Computed values

Sn2TiO4 [P42/mbc], As substituting for Sn, 1 in 8 / LDA (remark: doubtful) / total spin moment per cell 0.434 Bohr magnetons / max. atomic spin moment m$_s$ 0.100 Bohr magnetons